First-principles data

1. CdSnPSb in R3m, (11-20) surface, 8.7 Å film: PBE+D3 calculated minimum direct energy gap 0.662 eV
2. (010) BaNCSCl surface in P2$_1$/m, no. 11, 4.6 Å film: PBEsol+D3 calculated minimum direct energy gap 4.188 eV